DFT results

formula & space group & method & remark & alloy formation enthalpy from the I$\bar{4}$2m parent compounds NaLaHf$_{2}$O$_{6}$ and NaLaZr$_{2}$O$_{6}$ [meV per atom] \\
\hline
ZrHfLaNaO$_{6}$ & I$\bar{4}$ & DFT (r2SCAN) & doubtful: the cell and its end members may not have kept one structure & 0.385 \\